Computed values

Task: estimate the ωB97M-V//ωB97X-D3(BJ) result for gaseous YCl3(NH3) (name: amminetrichloroyttrium).
Answer: Cl 3p share of the orbital emptied by vertical ionization 100 % and root-mean-square radius of the orbital emptied by vertical ionization 2.6 Å